DFT results

According to r2SCAN, the (101) surface of V5W4Ru in P4/mmm (8.9 Å film) has a surface energy of 3.6 J/m². At the r2SCAN level, SrPt4Ge2 in P42/mnm shows a density of states within about 0.4 eV of the Fermi level of 0.398 states/eV per atom. According to PET-OMat-S (machine-learned potential), intermetallic LaCuAu₂ in Cmcm has a bulk modulus of 79 GPa. At the r2SCAN level, Cd on the Al site (site 2 of 2) in scandium gallium aluminum nitride Sc₂GaAl₂N₅ in R3m (1 in 8) shows a substitution energy of 6.0 eV. According to r2SCAN+D3(BJ)-ATM, S on the O site (next to 3 Ga) in scandium indium gallium oxide ScInGa₂O₆ in Cm (1 in 18) has a substitution energy of 1.7 eV. According to r2SCAN, the (0 1 0) surface plane of lanthanum copper fluoride LaCu₂F₆ in C2/m (4.1 Å film) has a density of states within about 0.2 eV of the Fermi level of 0.593 states/eV per atom, a spin polarisation near the Fermi level of -100 % and a largest spin moment on one atom of 0.429 μB. At the PBEsol level, tribarium tungstate (Ba₃WO₆) in R-3 shows an elastic constant C44 of 17.84 GPa, a highest zone-centre vibration of the computed cell of 754.1 cm⁻¹, a Poisson's ratio (Hill average) of 0.381, a longitudinal speed of sound in a polycrystal of 4.342 km/s, a transverse speed of sound in a polycrystal of 1.903 km/s and an elastic Debye temperature of 243.7 K. At the AM05 level, intermetallic Sc₉ZrIn₂ in P4/mmm (remark: doubtful: it includes the strain energy of another functional's geometry) shows an energy of formation of -0.2 eV per atom. According to MS0, chromium diboride (CrB₂) in P6₃/mmc has a density of states within about 0.4 eV of the Fermi level of 0.328 states/eV per atom. At the r2SCAN level, a neutral Cu vacancy in ScNi4Cu in F-43m (24-atom cell) shows a mean outward shift of the defect site's first shell of neighbours of 0.017 Å and a largest shift of a host atom of 0.075 Å. According to WC, the (1 1 0) surface plane of gold oxide AuO in I4₁/a (7.2 Å film) has a work function of 6.2 eV. At the r2SCAN level, the (11-20) surface plane of strontium platinum tungsten oxide SrPtWO₆ in P312 (5.2 Å film) (remark: doubtful: a missing or small moment may come from starting with too little spin, or none) shows an ionization potential of 6.0 eV. According to r2SCAN, Co₄In₄Sn₂BiSb in Pm has a volume of 20 Å³ per atom. At the HSE06 level, Cd₂Zn₄S₃Se₃ in Pm shows a theoretical widest gap near the Fermi level of 2.191 eV and a theoretical gap between filled and empty levels of 2.191 eV. At the r2SCAN+SOC level, HfTa2MoC3 in R3m shows a density of states within about 0.2 eV of the Fermi level of 0.176 states/eV per atom. According to r2SCAN, neutral interstitial Ti in hafnium titanium nickel germanide HfTiNi₂Ge₄ in P4mm (32-atom cell) has a largest shift of a host atom of 0.336 Å. At the HSE06 level, the (0 1 0) surface plane of rubidium nickel oxide Rb₄NiO₄ in C2/m (6.3 Å film) shows a largest spin moment on one atom of 1.184 μB. According to LDA, intermetallic MnAu₃ in I4/mmm has a net moment of 1.0 μB per atom. According to SevenNet-0 (machine-learned potential), Ba2Pb6Se5S3 in I4/mmm (remark: doubtful: the cell and its end members may not have kept one structure) has an energy of mixing from BaPb3S4 and BaPb3Se4 in the P4/mmm structure of 10.13 meV/atom. At the r2SCAN level, Ni3Cu2Al in P-3m1 shows a density of states within about 0.4 eV of the Fermi level of 0.815 states/eV per atom. At the HSE06 level, the (100) surface of MnNi3 in I4/mmm (8.8 Å film) (remark: doubtful: it includes the strain energy of another functional's geometry) shows a surface energy of 1.8 J/m². At the PBEsol level, a neutral Sc vacancy in ScVF6 in Fm-3m (32-atom cell, from the pure elements) shows a defect formation energy of 7.7 eV. According to LDA, the (1 0 0) surface plane of IST (In₃SbTe₂) in Immm (6.5 Å film) has a density of states within about 0.2 eV of the Fermi level of 0.554 states/eV per atom. According to r2SCAN, the magnesium cadmium zinc telluride MgCd₂ZnTe₄ in P1 has a lattice constant a of 6.432 Å, a lattice constant b of 7.866 Å and a lattice constant c of 11.99 Å. At the PBEsol level, the (1 0 0) surface plane of intermetallic Ti₂Nb₅Mo in I4/mmm (11.4 Å film) shows a surface energy of 2.3 J/m². At the r2SCAN+D3(BJ)-ATM level, the (0 0 1) surface plane of tantalum titanium carbide Ta₂Ti₃C₅ in Immm (7.7 Å film) shows a work function of 3.7 eV. According to r2SCAN, the (1 0 1) surface plane of intermetallic Ta₂Mo₃ in P4/mmm (12.5 Å film) has a mean distance to the nearest neighbour of 2.678 Å, a distance between the film's outermost nuclei of 11.64 Å and a shortest distance between two atoms of 2.477 Å. According to r2SCAN, Bi on the Y site (next to 6 Se) in Y₄Se₃S in Pm-3m (1 in 16) has a substitution energy of 3.9 eV. At the r2SCAN+rVV10 level, neutral H at an interstitial site in intermetallic Nb₈Pd in I4/mmm (27-atom cell, Pd-rich) shows a defect formation energy of -0.4 eV. According to HSE06, Hf on the Co site in Heusler MnCo₂Si in Fm-3m (1 in 16) has a density of states within about 0.4 eV of the Fermi level of 0.258 states/eV per atom, a spin polarisation near the Fermi level of 15.63 %, a net spin moment of the cell of 41.67 μB and a largest spin moment on one atom of 3.586 μB. According to r2SCAN, intermetallic RhCoNi₄Al₆ in Pmm2 has a density of states within about 0.4 eV of the Fermi level of 0.399 states/eV per atom, a spin polarisation near the Fermi level of -7.72 % and a largest spin moment on one atom of 1.099 μB. According to HSE06, a neutral missing Br atom (4-fold site) in lithium iron bromide Li₂FeBr₄ in Cmmm (28-atom cell) (remark: doubtful) has a theoretical widest gap near the Fermi level of 2.116 eV.